First-principles data

[r2SCAN+rVV10] CoBi3 [P21/c]: elastic constant (C11) = 81.2 GPa, elastic constant (C12) = 28.2 GPa, elastic constant (C13) = 26.0 GPa, elastic constant (C22) = 42.7 GPa, elastic constant (C23) = 24.7 GPa, elastic constant (C33) = 58.9 GPa
[r2SCAN] ZrIrZn11 [C2/m]: volume = 15 Å³/atom
[r2SCAN] Y4Pd3Ag [Pmm2]: elastic constant (C44) = 33.8 GPa, elastic constant (C55) = 21.5 GPa, elastic constant (C66) = 33.1 GPa
[r2SCAN] Sr12Ag6In [Im-3]: reflectance (450 nm) = 57 %, reflectance (550 nm) = 58 %, reflectance (633 nm) = 58 %, reflectance (650 nm) = 57 %
[r2SCAN] MoRhPdPt [P4mm]: interband ε2 (3 eV) = 21, interband ε2 (5 eV) = 6.7
[r2SCAN] Ta4SnC2P [P-6m2]: nearest neighbours (Ta–C) = 2.18 Å, nearest neighbours (Ta–P) = 2.56 Å, nearest neighbours (Ta–Sn) = 2.97 Å
[r2SCAN] Fe2Pd6Cu [Fmmm]: net magnetic moment = 1.0 μB/atom
[r2SCAN] YPdAg [I4mm]: unscreened plasma energy of free electrons = 4.38 eV, least unscreened plasma energy over polarisations = 4.28 eV, lowest plasmon = 10.40 eV, plasmonic quality −ε1/ε2 at 633 nm = 0.39, sunlight absorbed by an opaque piece = 47 %, daylight through a 10 nm film = 52 %
[r2SCAN] CrGa2 [P4/mmm]: log moment slope with log volume = 1.57, hydrostatic bulk modulus = 72.4 GPa
[r2SCAN] Sc2Ni12Si7 [P-3]: states at the Fermi level = 0.29 per eV per atom
[HSE06] PaOBr [C2/m]: calculated least direct gap = 1.06 eV
[r2SCAN+rVV10 shifted to the HSE06 gap] Ta3TeI3Br4 [P3m1]: calculated onset above band gap = 0.00 eV, onset of direct absorption at 10 per μm = 1.83 eV, direct absorption at 589 nm = 1.3 per μm, efficiency of an ideal solar cell 0.5 μm thick by direct absorption = 32.0 %
[r2SCAN] HgZnS2 [Pmn21]: distance to the next valence band = 0.20 eV
[r2SCAN] TaAu8 [I4/mmm]: interband ε2 (0.5 eV) = 107, interband ε2 (0.75 eV) = 65, interband ε2 (1 eV) = 38, interband ε2 (1.25 eV) = 29, interband ε2 (1.5 eV) = 24, interband ε2 (2 eV) = 13
[r2SCAN] TaNbSi2Sb2 [P4mm]: shear modulus = 106 GPa, Young's modulus = 255 GPa, Poisson ratio = 0.21, density = 8.70 g/cm³, hydrostatic bulk modulus = 145 GPa, universal anisotropy index = 0.09
[r2SCAN] Ni4PtIn [F-43m]: states at the Fermi level per eV per atom of its element (Ni 3d) = 0.88, states at the Fermi level per eV per atom of its element (Pt 5d) = 0.46, states at the Fermi level per eV per atom of its element (In 5s) = 0.070, states at the Fermi level per eV per atom of its element (In 5p) = 0.19